| Formula | Symmetry | Method | Unscreened plasma frequency [eV] | rms electron group velocity at E_F [×10⁵ m/s] | Product of resistivity and mean free path [×10⁻¹⁶ Ω m²] | Smallest principal plasma frequency [eV] | ω_p,max [eV] | Resistivity scaling figure of merit ρλ for the best axis [×10⁻¹⁶ Ω m²] |
|---|---|---|---|---|---|---|---|---|
| Pd₃Bi₂S₂ | C2/m | DFT (r2SCAN) | 3.56 | 6.07 | 25.3 | 2.78 | 4.09 | 19.5 |